Calculated properties

Compound & Symmetry & Case & Method & Remark & Result & lab value \\
\hline
AlSiP3(001) surface & Pnma, orthorhombic & - & DFT-r2SCAN & - & surface energy 0.75 J/m2 & - \\
scandium bismuth selenide (Sc5Bi4Se) & I4/mmm, tetragonal & (001) facet & RPBE & - & adsorption energy of N by RPBE 0.40 eV & - \\
lanthanum lutetium oxide (LaLuO3) & Pnma, orthorhombic & - & an optimally tuned hybrid (PBE-based, with a spin-orbit correction) & - & calculated excess of the least direct gap over the band gap, by the optimally tuned hybrid 0.02 eV & - \\
Zr2CuGeSi3 & Cmcm & - & DFT-r2SCAN & - & elongation of the equilibrium shape 1.01; flatness of the equilibrium shape 1.058; share of the equilibrium shape on its main form of face 18 %; mean surface energy of the equilibrium shape 1.67 J/m²; formation energy of a 5 nm particle -0.372 eV per atom; sphericity of the equilibrium shape 0.95 & - \\
yttrium zirconium nitride (Y3ZrN4) & Cmmm, orthorhombic & (201) facet & DFT-r2SCAN & - & surface energy 1.21 J/m2 & - \\
ordered Mg0.75Cd0.25Se & P-43m, cubic & - & r²SCAN+rVV10 & - & bulk modulus 51 GPa & - \\
AlHF2 & C2/c & - & DD-r²SCANH & - & calculated band gap 10.71 eV & - \\
antiperovskite InSc3C(210) surface & - & - & r²SCAN+rVV10 & - & surface energy 2.17 J/m2 & - \\
chalcopyrite AgGaS2 & I-42d & (110) surface & DFT-r2SCAN & on (110), C next to Ga, H to S & barrier to splitting adsorbed CH4 in r2SCAN 1.60 eV; barrier to splitting gaseous CH4 in r2SCAN 1.499 eV; energy of CH4's fragments side by side in r2SCAN 0.21 eV; transition-state energy for splitting CH4 in r2SCAN 1.50 eV & - \\
strontium tungsten nitride (SrWN3) & P2_1/c, monoclinic & - & DFT-HSE06 & - & calculated band gap 2.17 eV & - \\
NbTe5 & Cmcm & (041) surface & DFT-r2SCAN & - & surface energy 0.09 J/m2 & - \\
Cs2AuBr5 & I4mm & - & r²SCAN+rVV10 & - & bulk modulus 16 GPa & - \\
Ag3Ge5P6 & I-43m, cubic & Al_i defect & r²SCAN, against HSE06's band edges & - & defect's deepest level, from the nearer band edge 0.33 eV & - \\
calcium peroxide (CaO2) & Pa-3, cubic & - & DFT-HSE06 & - & calculated least direct gap 5.73 eV & - \\
HgF2 & Fm-3m & - & DFT-r2SCAN & - & density 9.27 g/cm³; energy above competing phases -218 meV/atom; cohesive energy 2.33 eV/atom & cohesive energy 2.25 eV per atom (heats of formation) \\
titanium ruthenium silicide (Ti3Ru4Si) & R-3m, rhombohedral & (01-18) facet & DFT-r2SCAN & - & surface energy 2.75 J/m2 & - \\